Calculated properties

With PBE, we obtain for Sr2CuFe2N3 (C2/c) a formation energy of -0.5 eV/atom.